DFT results

An O atom (neighbours Ga at 1.80 Å (which has 4 O), Zn at 1.92 Å (4 O), In at 2.09 Å (6 O)) in a-InGaZnO4 (cooling rate 3 K/ps) (pristine, quenched model 2) was studied in LAK ΔSCF on r2SCAN geometries (remark: not checked against measurements; a learned potential made the glass), where its core-level O 1s binding-energy shift (relative to its element's mean in the defect-free film) equals -0.10 eV.